| Crystal | Symmetry | Case | Functional | Remark | Surface energy [J/m2] | lab value |
|---|---|---|---|---|---|---|
| VTaO4 | Cmmm, #65 | (010) face, 13.5 Å thick film | DFT (PBE) | - | 0.48 | - |
| MoReS2Te2 | Imm2 | (110) surface, 10.0 Å film | PET-OMAD-S (machine-learned potential) | - | 0.59 | - |
| Ti5NbN6 | C2/m | (100) surface, 4.5 Å film | optB88-vdW | doubtful: it includes the strain energy of another functional's geometry | 3.06 | - |
| TaNbC2 | P4/mmm | (110) surface, 4.4 Å film | PET-MAD-S 1.6 (machine-learned potential) | - | 1.82 | - |
| CoNiGeSi | Pmm2 | (110) surface, 8.9 Å film | DFT (PBE) | doubtful: it includes the strain energy of another functional's geometry | 0.94 | - |
| Sc2AlN3 | I4/mmm, #139 | (001) face, 6.5 Å thick film | DFT (LDA) | doubtful: it includes the strain energy of another functional's geometry | 1.27 | - |
| CdZnS2 | P3m1 | (11-20) surface, 8.0 Å film | PET-MAD-S 1.6 (machine-learned potential) | - | 0.38 | - |
| PtNiAl2 | I4/mmm, #139 | (100) face, 6.2 Å thick film | DFT (r2SCAN) | - | 1.48 | - |
| alpha-quartz GeO2 | P3221 | (0001) surface, 7.6 Å film | DFT (PBE) | doubtful: it includes the strain energy of another functional's geometry | 0.85 | - |
| anti-NiAs-type niobium nitride | - | (10-10) face, 7.7 Å thick film | MACE-MPA-0 (machine-learned potential) | - | 1.74 | - |
| HfO2 | P42/nmc | (101) surface, 11.7 Å film | rSCAN | doubtful: it includes the strain energy of another functional's geometry | 1.35 | - |
| Ti2HfCN2 | I4/mmm, #139 | (110) face, 4.4 Å thick film | PET-OMAD-S (machine-learned potential) | - | 1.49 | - |
| TiRh | R-3m, #166 | (11-20) face, 7.3 Å thick film | AM05 | - | 2.17 | - |
| fcc calcium | - | (110) face, 9.6 Å thick film | WC | doubtful: it includes the strain energy of another functional's geometry | 0.59 | - |
| Ca4ZnO5 | I4/m, #87 | (110) face, 5.3 Å thick film | PET-MAD-S 1.6 (machine-learned potential) | - | 1.32 | - |
| omega-phase titanium | - | (11-20) face, 11.3 Å thick film | DFT (PBEsol) | - | 2.25 | Ti (P63/mmc): mean surface energy 1.7 J/m² |
| VPtNi | Imm2 | (100) surface, 6.6 Å film | DFT (PBEsol) | - | 2.77 | - |
| W (tungsten) | - | (110) face, 11.2 Å thick film | DFT (PBEsol) | - | 3.62 | W (Im-3m): mean surface energy 2.8 J/m² (solid-vapor surface) |
| HfTiSi4 | Amm2, #38 | (010) face, 7.2 Å thick film | DFT (r2SCAN) | - | 2.06 | - |
| TaNbP2 | Imm2 | (100) surface, 6.7 Å film | DFT (r2SCAN) | doubtful: it includes the strain energy of another functional's geometry | 2.77 | - |
| Ba2CuO3 | Immm | (001) surface, 6.5 Å film | MACE-MPA-0 (machine-learned potential) | - | 0.42 | - |
| InAl2N3 | P3m1, #156 | (11-20) face, 8.1 Å thick film | PET-MAD-S 1.6 (machine-learned potential) | - | 1.74 | - |
| LiBeIrCu | F-43m, #216 | (110) face, 5.9 Å thick film | DFT (PBEsol) | - | 1.57 | - |
| rock-salt silver chloride | Fm-3m, #225 | (001) face, 10.9 Å thick film | rSCAN | doubtful: it includes the strain energy of another functional's geometry | 0.19 | - |